Be$_2$Cd$_3$S$_3$Te$_2$ in No. 160 was studied in PET-OMat-S (machine-learned potential), where its shear modulus (Hill average) equals 14.29 GPa, its Young's modulus (Hill average) equals 39.15 GPa, its elastic constant C11 equals 59.98 GPa, its elastic constant C12 equals 45.35 GPa, its elastic constant C13 equals 33.39 GPa and its elastic constant C33 equals 116.1 GPa.

Pb2MnI6 in P-31m was studied in rVV10, where its shear modulus (Hill average) equals 7.42 GPa, its Young's modulus (Hill average) equals 19.51 GPa, its elastic constant C11 equals 34.34 GPa, its elastic constant C12 equals 12.89 GPa, its elastic constant C13 equals 10.94 GPa and its elastic constant C33 equals 23.47 GPa.

YZr$_2$Rh in No. 99 was studied in MACE-MPA-0 (machine-learned potential), where its shear modulus (Hill average) equals 32.03 GPa, its Young's modulus (Hill average) equals 84.79 GPa, its elastic constant C11 equals 153.6 GPa, its elastic constant C12 equals 54.90 GPa, its elastic constant C13 equals 61.83 GPa and its elastic constant C33 equals 85.16 GPa.

K$_2$CdBr$_2$Cl$_2$ in No. 12 was studied in PET-OMAD-S (machine-learned potential), where its shear modulus (Hill average) equals 8.93 GPa, its Young's modulus (Hill average) equals 23.07 GPa, its highest zone-centre vibration of the computed cell equals 228.5 cm⁻¹, its Poisson's ratio (Hill average) equals 0.292, its longitudinal speed of sound in a polycrystal equals 3.014 km/s and its transverse speed of sound in a polycrystal equals 1.633 km/s.

Within EAM (force field), TiMo$_2$Cu in No. 216 is found to have a shear modulus (Hill average) of 68.99 GPa, a Young's modulus (Hill average) of 179.4 GPa, an elastic constant C11 of 217.1 GPa, an elastic constant C12 of 116.2 GPa, an elastic constant C44 of 85.12 GPa and a Poisson's ratio (Hill average) of 0.300.

Within MACE-MPA-0 (machine-learned potential), CrGeF$_6$ in No. 148 is found to have a shear modulus (Hill average) of 21.86 GPa, a Young's modulus (Hill average) of 49.57 GPa, a Poisson's ratio (Hill average) of 0.134, a longitudinal speed of sound in a polycrystal of 3.955 km/s, a transverse speed of sound in a polycrystal of 2.571 km/s and an elastic Debye temperature of 340.5 K.

Within PET-MAD-S 1.6 (machine-learned potential), PdSbSe in Pmn21 is found to have a shear modulus (Hill average) of 27.60 GPa, a Young's modulus (Hill average) of 74.54 GPa, a Poisson's ratio (Hill average) of 0.350, a longitudinal speed of sound in a polycrystal of 3.987 km/s, a transverse speed of sound in a polycrystal of 1.915 km/s and an elastic Debye temperature of 226.8 K.

Within PET-OMAD-S (machine-learned potential), W$_2$MoSi$_6$ in No. 21 is found to have a shear modulus (Hill average) of 134.9 GPa, a Young's modulus (Hill average) of 333.4 GPa, a Poisson's ratio (Hill average) of 0.236, a longitudinal speed of sound in a polycrystal of 6.668 km/s, a transverse speed of sound in a polycrystal of 3.919 km/s and an elastic Debye temperature of 546.1 K.